crystal, symmetry, case, functional, remark, result
reaction Rh(C2H4)2(Cp)* → Rh(C2H4)(Cp)* + C2H4* on Rh(111), -, -, harmonic transition-state theory on optB88-vdW//rev-vdW-DF2, "the same calculation in rev-vdW-DF2 missed its lab check on barriers; a lower path, on which other bonds change too, may exist", "log10 of the forward rate constant in s⁻¹ (200 °C) -2.2; log10 of the forward rate constant in s⁻¹ (300 °C) 0.5; log10 of the forward rate constant in s⁻¹ (400 °C) 2.4; log10 of the backward rate constant in s⁻¹ (300 °C, per site at unit coverages) -13.7; log10 of the reaction probability per collision from the gas (300 °C) -5.0"
α-cristobalite SiO2(101) with 4.9 Si-CH3 per nm², -, "O atom (in CO2; bonded to C) of reacted CO2 (turned into C2H3O2 (with CH3 from the slab, on Si)), coverage 0.61 per nm²", r2SCAN+rVV10, other products may be lower, bond length O-C 1.20 Å; height above the adsorbate-free surface's top heavy atom 0.2 Å
gaseous MoMe(CO), -, name: carbonyl(methyl)molybdenum, ωB97M-V//ωB97X-D3(BJ), a ground state's spin is unsure, Mo 4d share of the extra electron's orbital in the relaxed anion 44 %; C 2p share of the extra electron's orbital in the relaxed anion 32 %; O 2p share of the extra electron's orbital in the relaxed anion 20 %; share of the extra electron's orbital in the relaxed anion that lies outside the free atoms' occupied shells 4 %; root-mean-square radius of the extra electron's orbital in the relaxed anion 1.7 Å
atomic fluorine occupying a subsurface interstice of nickel/silicon-terminated NiSi(111), -, "axes b < a < c, 1.3 F atoms/nm², most stable site 2.15 to 4.3 Å deep", r2SCAN+rVV10 on rescaled rev-vdW-DF2 geometries, the same calculation in rev-vdW-DF2 missed its lab check on pure metals; a host atom moved far off its site, "absorption energy (F taken from gaseous HF minus ½ H2, negative if exothermic) 2.47 eV; energy relative to F on the surface 4.49 eV"
"Si(100)-(2×1), with one H on each dimer atom", -, "reaction Hf(MeCp)2Me(OMe) → Hf(MeCp)2(OMe)* + Me* (opening one of the surface's Si-Si bonds; Hf(MeCp)2Me(OMe) = methoxo(methyl)bis(methylcyclopentadienyl)hafnium), 1.18 nm² cell", ωB97M-V//r2SCAN+rVV10, not checked against measurements, reaction energy (from the separated reactants to the adsorbed products) -0.88 eV
dissociation of adsorbed cyclo[C(CH2CH3)(SiCl2)CHCHCHCH] into adsorbed EtCp and SiCl2 on the Si-terminated IrSi(011) surface (lattice parameters b < a < c), -, -, harmonic transition-state theory on rev-vdW-DF2, this method missed its lab check on barriers, "log10 of the forward rate constant in s⁻¹ (200 °C) 2.7; log10 of the forward rate constant in s⁻¹ (300 °C) 4.5; log10 of the forward rate constant in s⁻¹ (400 °C) 5.9; log10 of the backward rate constant in s⁻¹ (300 °C, per site at unit coverages) 4.4"
Sr2GeN2, Cmce, "r2SCAN structure, axes a < b < c", PBEsol + Boltzmann transport with a constant relaxation time, "the same calculation in r2SCAN missed its lab check on Hall coefficients for a constant mean free path; its Fermi surface is small, so slight doping could change this greatly; the mean Hall coefficient's sign depends on the scattering that is assumed; so anisotropic that a polycrystal's value can lie far from the mean", ordinary weak-field Hall coefficient at 295 K (negative if electron-like) (field along a) 145 ×10⁻¹⁰ m³/C; ordinary weak-field Hall coefficient at 295 K (negative if electron-like) (field along b) 46.6 ×10⁻¹⁰ m³/C; ordinary weak-field Hall coefficient at 295 K (negative if electron-like) (field along c) -327 ×10⁻¹⁰ m³/C; ordinary weak-field Hall coefficient at 295 K (negative if electron-like) (averaged over directions) -45.0 ×10⁻¹⁰ m³/C
HfI4 on amorphous Si3N4 (4.3 NH2 and 4.3 NH per nm²), -, "coverage 0.86 per nm², intact", r2SCAN+rVV10, "one small patch, and a learned potential made the glass; the surface is metastable, as it has a lower form; at best metastable, as a reacted form is lower in r2SCAN+rVV10", net Bader charge on the adsorbate -0.09 e; vacuum level shift on adsorption 1.88 eV
gaseous Pd(PF3)3, -, name: tris(trifluorophosphine)palladium, ωB97M-V without VV10//ωB97X-D3(BJ), not checked against measurements, mean static electronic polarizability 15.7 Å³
F-terminated α-Al2O3(0001) (15.3 F/nm²), -, "reaction Al* + 3 F* + HI(g) → Al vacancy + AlF2I(g) + HF(g) at a top Al atom (originally bonded to 3 O and 3 F), 1.37 nm² cell", ωB97M-V//r2SCAN+rVV10, r2SCAN+rVV10 missed its lab check on which materials etch, overall reaction energy per atom removed 4.99 eV
Sb_3 on monolayer h-BN, -, lowest heaped or upright form, r2SCAN+rVV10, -, shortest Sb-Sb distance within the cluster 2.70 Å; shortest distance to a surface N atom 3.66 Å; net Bader charge on the cluster 0.03 e; net Hirshfeld spin moment on the cluster 0.9 μB; adhesion energy against the free cluster frozen in this shape (positive if bound) 0.35 eV
Ga in place of one Cu atom 3.7 Å below the Cu(110) surface, -, -, r2SCAN+rVV10 on rescaled rev-vdW-DF2 geometries, the same calculation in rev-vdW-DF2 missed its lab check on pure metals, "substitution energy (Ga taken from gaseous GaH3 minus 3/2 H2, Cu returned to solid Cu) -1.96 eV"